Computed values

Rb₂AgCoCl₆ in P3̄m1 | WC | calculated minimum direct band gap 0.885 eV